ordered Ta0.5Nb0.5N(100) slab (Imm2, orthorhombic), 8.9 Å thick film | r2SCAN meta-GGA | calculated VBM–CBM gap: 0.00 eV
YAlO3 (R-3c), (11-20) surface, 5.3 Å film | DFT (PBE) | E_vac − E_CBM: 2.38 eV
MoC (P63/mmc, hexagonal) | PET-OMat-S (machine-learned potential) | mean atomic volume: 10.5 Å3/atom
Chevrel-phase BaMo6S8, neutral sulfur vacancy defect (Vac_S) (4-fold site), 30-atom supercell, elemental reference states | r2SCAN meta-GGA | formation energy: 3.52 eV
ordered Hf0.25Zr0.5Ti0.25O2 (I-4, tetragonal) | DFT (PBE) (remark: doubtful: it includes the strain energy of another functional's geometry) | mixing energy relative to Hf3TiO8 and Zr3TiO8 in the I-42m structure: 0.158 meV atom⁻¹
ordered In0.5Al0.5P0.5As0.5(010) slab (Pm, monoclinic), 6.1 Å thick film | DFT (PBE) (remark: doubtful: it includes the strain energy of another functional's geometry) | γ_surf: 0.68 J/m²
Ga2AlPAs2(11-20) slab (P3m1, trigonal), 8.0 Å thick film | DFT (PBEsol) | E_vac − E_CBM: 4.21 eV
Ga2GeSiO7 (Cm, monoclinic) | HSE06@PBE | calculated minimum direct band gap: 4.233 eV
Ag8OF3 (P-3m1, trigonal) | DFT (PBEsol) | mean atomic volume: 14.2 Å3/atom
HfSnS2Se2 (Pm, monoclinic), freestanding sheet, 2 layers thick | optB88-vdW (remark: doubtful) | WF: 6.04 eV
Si2CGe (Cm) | DFT (PBE) | unit-cell edge length a: 13.28 Å | unit-cell parameter b: 3.459 Å | lattice parameter c: 12.06 Å
ordered Ge0.375Si0.625 (P3m1, trigonal), phosphorus dopant on a germanium site (P_Ge) (site 3 of 3), 1 of 12 replaced | revPBE | substitution energy: 0.36 eV